DFT results

r2SCAN+rVV10 run on As₂Te₂Se (R3̄m) finished: formation enthalpy = -0.05 eV per atom
DFT-r2SCAN run on LiMg₃Ga₈ (P3m1) finished: formation enthalpy = -0.08 eV per atom